DFT results

HSE06+SOC predicts that GaCa6N5 (P63/mcm) has a ni(900 K) of 7.5e+15 per cm³. r2SCAN+SOC predicts that Mg2AuGaSe4 (I-42m) (remark: The undoped crystal's own electrons and holes change the coefficient by 10 μV/K or more up to 10¹⁸ per cm³ at 900 K, and the second set's often at heavier doping and lower temperature too. Those values hang on the gap, and on giving electrons and holes the same relaxation time. r2SCAN usually makes a gap too narrow. HSE06 gives these bands a gap of 1.85 eV) has a ni(900 K) of 2.7e+16 per cm³. r2SCAN+SOC gives Au7P10I (P-31m) (remark: The undoped crystal's own electrons and holes change the coefficient by 10 μV/K or more up to 10¹⁸ per cm³ at 600 K and up to 10¹⁹ at 900 K, and the second set's often at heavier doping and lower temperature too. Those values, of which some even have their sign reversed, hang on the gap, and on giving electrons and holes the same relaxation time. r2SCAN usually makes a gap too narrow. HSE06 gives these bands a gap of 0.83 eV) a ni(300 K) of 5.2e+14 per cm³, a ni(600 K) of 3.6e+17 per cm³ and a ni(900 K) of 4.1e+18 per cm³. r2SCAN+SOC gives In7AlP8 (F-43m) a ni(900 K) of 5.9e+15 per cm³. HSE06+SOC gives trigonal Te a ni(300 K) of 1.9e+15 per cm³, a ni(600 K) of 2.6e+17 per cm³ and a ni(900 K) of 2.7e+18 per cm³. r2SCAN+SOC gives GaReSi (P4/nmm) (remark: The undoped crystal's own electrons and holes change the coefficient by 10 μV/K or more up to 10¹⁸ per cm³ at 300 K, up to 10¹⁹ at 600 K and up to 10²⁰ at 900 K, and the second set's often at heavier doping and lower temperature too. Those values hang on the gap, and on giving electrons and holes the same relaxation time. HSE06 gives these bands a gap of 0.63 eV) a ni(300 K) of 1.2e+17 per cm³, a ni(600 K) of 5.4e+18 per cm³ and a ni(900 K) of 2.5e+19 per cm³. HSE06+SOC predicts that Bi4Mg5Sr (P-3m1) has a ni(300 K) of 6.9e+18 per cm³, a ni(600 K) of 2.7e+19 per cm³ and a ni(900 K) of 5.5e+19 per cm³. r2SCAN+SOC gives CuAu-ordered GaAs0.5P0.5 a ni(900 K) of 6.4e+15 per cm³. HSE06+SOC gives MgHfNi2Bi2 (I-42d) a ni(300 K) of 1.3e+17 per cm³, a ni(600 K) of 4.6e+18 per cm³ and a ni(900 K) of 2.1e+19 per cm³. HSE06+SOC predicts that ordered Ga0.75Al0.25Sb (P-43m) has a ni(600 K) of 6.6e+15 per cm³ and a ni(900 K) of 2e+17 per cm³. HSE06+SOC gives ordered GeSe0.75S0.25 (P-1) a ni(900 K) of 2.2e+16 per cm³. r2SCAN+SOC predicts that ordered CdTe0.5Se0.5 (P3m1) (remark: The undoped crystal's own electrons and holes change the coefficient by 10 μV/K or more up to 10¹⁸ per cm³ at 600 K and up to 10¹⁹ at 900 K, and the second set's often at heavier doping and lower temperature too. Those values, of which some even have their sign reversed, hang on the gap, and on giving electrons and holes the same relaxation time. r2SCAN usually makes a gap too narrow. HSE06 gives these bands a gap of 0.78 eV) has a ni(300 K) of 5.1e+14 per cm³, a ni(600 K) of 1.2e+17 per cm³ and a ni(900 K) of 1.1e+18 per cm³.